Computed values

orthorhombic Eu$_2$IrPt (space group Amm2) | r2SCAN | net magnetic moment μ 3.26 μ_B/atom
Rb3BiO4 (space group P2/c) | r2SCAN | net magnetic moment μ 0.00 μ_B/atom
tetragonal LaY$_3$S$_4$ (space group I4/mmm) | r2SCAN | net magnetic moment μ 0.00 μ_B/atom
tetragonal Ba$_2$ZrSe$_4$ (space group I4/mmm) | r2SCAN+rVV10 | net magnetic moment μ 0.00 μ_B/atom
orthorhombic RbPaSe$_3$ (space group Pnma) | r2SCAN | net magnetic moment μ 0.00 μ_B/atom
KFeO2 (space group C2/c) | r2SCAN+U | net magnetic moment μ 0.00 μ_B/atom
monoclinic manganese metavanadate (MnV$_2$O$_6$) (space group C2/m) | r2SCAN+U | net magnetic moment μ 0.00 μ_B/atom
Ni3SnSi2 (space group Cmc21) | PBE | net magnetic moment μ 0.00 μ_B/atom